DFT results

Crystal & Symmetry & Functional & NN Eu–H separation [Å] & H–H nearest-neighbor distance [Å] & NN Eu–Br separation [Å] \\
\hline
trigonal Eu$_{2}$H$_{3}$Br & P-3m1 & r2SCAN & 2.36 & 2.57 & 3.21 \\